{"formula": "Ta-Ru-Pt-Pd compound TaRuPtPd", "sg": "#47", "xc": "DFT-r2SCAN", "lattice constant a [Å]": 3.824, "lattice constant b [Å]": 3.877, "lattice constant c [Å]": 4.047}
{"formula": "copper chromium sulfide Cu2CrS4", "sg": "#111", "case": "two-dimensional (2D) nanosheet, 1 ML", "xc": "r2SCAN+rVV10", "ionization energy [eV]": 5.57}